Simulation summary

We ran rev-vdW-DF2 with HSE06 band edges on the point defect Bi_{C} in 4H-SiC (Wyckoff 2b, 4 × Si at ⟨d⟩ = 1.88 Å, all Δμ = 0 relative to the elements) (remark: not converged with the cell's size; not checked against measurements) and found that its formation energy with Fermi level in mid gap is 8.67 eV and its most stable charge with Fermi level in mid gap is 1 e. We ran r2SCAN+rVV10 on a 2-atom Al cluster on the bare (001) surface of tetragonal, β-Mo2N-type W2N (minimum-energy configuration found, non-reacted with the surface) (remark: this method missed its lab check; the slab's magnetism may be an artefact; the surface is metastable, as it has a lower form) and found that its binding energy per atom against isolated adatoms (positive if bound) is -0.06 eV, its energy to detach one atom as an isolated adatom is -0.13 eV, its energy per atom relative to the bulk metal is -0.70 eV and its binding energy per atom against free atoms (positive if bound) is 4.44 eV. We ran ωB97M-V//ωB97X-D3(BJ) on the gas-phase dissociative electron attachment e⁻ + SeCl(NMe2) → SeCl + NMe2⁻ (remark: not checked against measurements) and found that its thermochemical threshold energy at 0 K is 1.82 eV. When a surface O atom (bonded to Ge, and to Hf of the adsorbate; level with the adsorbate-free surface's top heavy atom) beside the adsorbed product of the step O-H* + Hf(NMe2)4 → O-Hf(NMe2)3* + HNMe2 on Ge(100)-(2×1), with one OH and one H on each dimer, and every OH on the same side of the row (coverage 0.78 per nm²) is calculated with r2SCAN+rVV10 (remark: the product may have lower forms), the bond length O-Ge is 1.77 Å and the bond length O-Hf (to the adsorbate) is 1.93 Å. We ran LAK on r2SCAN geometries on the P63mc phase of ZnO incorporating 1.2×10²¹ B atoms per cm³ in place of 2.78% of its Zn atoms (periodic dopants in the neutral charge state, lattice vectors of the r2SCAN-relaxed undoped host, spin-orbit effects omitted) (remark: the same calculation in HSE06 missed its lab check) and found that its Fermi level above the valence band edge is 2.573 eV, its rise of the absorption edge is 1.246 eV, its optical effective mass of the electrons is 0.480 m_e and its unscreened plasma energy is 1.84 eV. We ran transition-state theory on optB88-vdW//r2SCAN+rVV10 on the reaction [C6H15O3Si]* + Ru(EtCp)(dmpd) → dmpd* + [C6H15O3Si]Ru(EtCp)* (Ru(EtCp)(dmpd) = (2,4-dimethylpentadienyl)(ethylcyclopentadienyl)ruthenium) at a full inhibitor layer of trimethoxy(propyl)silane (bound by Si(nPr)(OMe)3 → SiC6H15O3* + ½ H2; 1.9 per nm²) on Ru(0001) (clean surface) (in-plane cell area 1.57 nm², pressure of the gas 10 Pa) (remark: not checked against measurements; from a constrained structure, not a true saddle; the final products' energy is unknown; with estimated vibrations) and found that its log10 of the net rate per site in s⁻¹, ignoring competing reactions (150 °C) is -38.6, its log10 of the net rate per site in s⁻¹, ignoring competing reactions (250 °C) is -31.5 and its log10 of the net rate per site in s⁻¹, ignoring competing reactions (350 °C) is -26.6. We ran dielectric-dependent range-separated hybrid r2SCAN on freestanding monolayer 2H-MoS2 with NH3 at the S site and found that its most stable charge with Fermi level in mid gap is 0.00 e, its highest stable charge is 1 e and its lowest stable charge is -1 e. We ran HSE06 hybrid DFT on monoclinic (P21/c) HfO2 (stress-free) and found that its mean static permittivity (at fixed strain) is 17.0, its lowest principal static permittivity (at fixed strain) is 14.3, its middle principal static permittivity (at fixed strain) is 17.4 and its highest principal static permittivity (at fixed strain) is 19.2.